| Compound | System | Theory | Remark | Result |
|---|---|---|---|---|
| the gas-phase oxidative addition RuCl4 + H2O → RuH(OH)Cl4 | - | transition-state theory with Eckart tunneling on PBE0-D3(BJ)//ωB97X-D3(BJ) | the same calculation in ωB97M-V missed its lab check on rates; a ground state's spin is unsure; spin-contaminated; needs a change of spin, so may be far slower; may be far slower at low pressure; a path in another spin may be far faster | base-10 logarithm of the bimolecular rate constant in cm³ molecule⁻¹ s⁻¹ for the triplet path at 100 °C in the high-pressure limit -46.1; base-10 logarithm of the bimolecular rate constant in cm³ molecule⁻¹ s⁻¹ for the triplet path at 200 °C in the high-pressure limit -38.9; base-10 logarithm of the bimolecular rate constant in cm³ molecule⁻¹ s⁻¹ for the triplet path at 300 °C in the high-pressure limit -34.1; base-10 logarithm of the bimolecular rate constant in cm³ molecule⁻¹ s⁻¹ for the triplet path at 400 °C in the high-pressure limit -30.7 |
| diffusion of the pair of substitutional P and a vacancy on Ti sites along the (113) twin boundary in C54 TiSi2 | taking a as the shortest and c as the longest cell axis | PBEsol | not checked against measurements; the defect's lowest form includes an antisite, and might come apart | defect segregation energy, E_seg, from the TiSi2 bulk to the boundary (negative for attraction) -4.34 eV |